Simulation summary

1. ZrTi3S4Se4, sheet: rev-vdW-DF2 (remark: doubtful: it includes the strain energy of another functional's geometry) energy of mixing from TiSSe and ZrSSe as such sheets 16.80 meV/atom
2. S4 Se4 Ti1 Zr3, two-dimensional (2D) nanosheet: r2SCAN (remark: doubtful: it includes the strain energy of another functional's geometry) energy of mixing from TiSSe and ZrSSe as such sheets 14.77 meV/atom